First-principles data

Q: What does PBEsol with spin–orbit coupling + Landauer transport give for the bcc W(110) / 7 B atoms per nm² / bcc W(110) junction (listed from the bottom up, close-packed rows parallel) (remark: the same calculation in r2SCAN missed its lab check on sharp joins of pure metals; an idealized interface)?
A: The specific resistance is 0.580 fΩ m², the mean electron reflection probability is 30.2 % and the Landauer conductance per area is 0.5211 ×10¹⁵ S/m².